Computed values

* Pd2GeSi (P4mm, no. 99), (110) face, 19.3 Å thick layer: r2SCAN+rVV10 theoretical band-gap energy 0.00 eV